orthorhombic Ir1 O8 Ru1 Sr4 [#65]
functional: MS-B86bl
remark: doubtful: it includes the strain energy of another functional's geometry
ΔE_mix vs. I4/mmm Sr₂RuO₄ and I4/mmm Sr₂IrO₄: -16.14 meV per atom